Calculated properties

1. triclinic ordered Sn₀.₅Ge₀.₁₂₅Si₀.₃₇₅ (P1), neutral missing germanium atom, 32-atom supercell: HSE06 DOS near EF (about ±0.4 eV) 0.160 states/eV per atom